First-principles data

Calculations on an In atom (bonded to 6 O at 2.11 to 2.24 Å) in amorphous In-Ga-Zn-O (In:Ga:Zn = 2:1:3) (non-defective cell, melt-quench realization 4) with r²SCAN with semicore states (remark: such values missed their lab check, which had only other elements; a learned potential made the glass) yield a ¹¹⁵In NMR quadrupolar coupling parameter C_Q of -151 MHz.